| compound | space group | system | method | remark | result |
|---|---|---|---|---|---|
| orthorhombic Zr₂ZnN | Cmcm | (010) slab | DFT (PBEsol) | - | work function φ 4.70 eV |
| Mg8Cd7SnO16 | P-1 | - | r2SCANh | - | computed band-gap energy 1.67 eV |
| Mg2Ge2SbP3 | C2 | - | HSE06 hybrid DFT | - | net magnetization 0.00 μB/atom |
| orthorhombic MgZnSnO₄ | Imma | - | r2SCAN meta-GGA | - | modulus of elasticity in shear 75 GPa; elastic modulus (E) 195 GPa |
| orthorhombic CaV₂O₆ | Pnma | (001) slab | r2SCAN meta-GGA | - | E_ads(H) with this run's functional -0.49 eV |
| triclinic ordered Sb₂Se₂.₆₂₅S₀.₃₇₅ | P1̄ | - | r2SCAN+rVV10 | - | mass density 5.58 g/cm³; signed distance to the hull of all other phases (positive above) 2 meV per atom; crystal binding energy relative to isolated atoms 3.06 eV per atom |
| orthorhombic Gd₄Mo₄O₁₁ | Pbam | (120) slab | r2SCAN meta-GGA | may be polar | surface energy σ 1.82 J m⁻² |
| cubic Co₂₁Sn₂B₆ | Fm3̄m | (111) slab | r2SCAN meta-GGA | - | adsorption energy of intact H₂O (r²SCAN) -0.29 eV |
| trigonal BaTiV₂O₈ | P3̄m1 | - | r2SCAN meta-GGA | - | mass density 3.69 g/cm³; signed distance to the hull of all other phases (positive above) -14 meV per atom; crystal binding energy relative to isolated atoms 6.21 eV per atom |
| orthorhombic perovskite PbZrO₃ | Pbam | Zr-site Ca (CaZr) | the study of a defect (r2SCAN, against HSE06's band edges, with one trapped carrier's self-interaction removed) | - | ΔE_f of the defect at midgap under optimal growth conditions for its formation 0.00 eV |
| triclinic Lu₂Zr₂O₇ | P1̄ | no spin | r2SCAN+rVV10 | - | mass density 6.71 g/cm³; crystal binding energy relative to isolated atoms 7.49 eV per atom |
| rhombohedral Sc₈Ti₉PtB₃₆ | R3̄m | (0001) slab | r2SCAN meta-GGA | - | surface energy σ 3.10 J m⁻² |